| compound | symmetry | system | method | remark | electron affinity (EA) [eV] |
|---|---|---|---|---|---|
| rutile-type CaCl2 | - | (101) surface plane, 6.9 Å film | r2SCAN+D3(BJ) | - | 1.8 |
| CaF2 | Fm-3m | (311) surface, 8.2 Å film | DFT-r2SCAN | - | 1.0 |
| RhMgRbCl6 | P312 | (11-20) surface plane, 12.5 Å film | HISS | - | 5.0 |
| GaIn4As5 | I-4 | (100) surface plane, 19.0 Å film | DFT-PBEsol | - | 4.0 |
| Cu2SiS3 | Imm2 | (010) surface plane, 10.8 Å film | HISS | - | 3.9 |
| UAsTe | P4/nmm | (100) surface, 4.1 Å film | PBEsol+SOC | doubtful | 4.9 |
| Rb2HOCl | P21/m | (100) surface, 12.5 Å film | PBEsol+D3(BJ) | - | 1.0 |
| TaS2H | R3m | nanosheet, 1 layer | rev-vdW-DF2 | - | 4.3 |